Computed values

We ran r2SCAN+rVV10 on Sr₂CaTe₃ [Immm] and found that its elastic constant (C11) is 69.0 GPa, its elastic constant (C12) is 11.6 GPa, its elastic constant (C13) is 33.9 GPa, its elastic constant (C22) is 90.4 GPa, its elastic constant (C23) is 11.6 GPa and its elastic constant (C33) is 69.3 GPa.

We ran r²SCAN on Mg₆RhPd₅ [Cmmm] and found that its elastic constant (C44) is 67.0 GPa, its elastic constant (C55) is 66.0 GPa and its elastic constant (C66) is 16.7 GPa.

We ran r2SCAN+U on GaVO3 [Pnma] and found that its elastic constant (C44) is 101 GPa, its elastic constant (C55) is 98.8 GPa and its elastic constant (C66) is 64.3 GPa.

We ran r²SCAN on Sr₂GeS₈O₂₈ [P2₁/c] and found that its elastic constant (C46) is -0.3 GPa.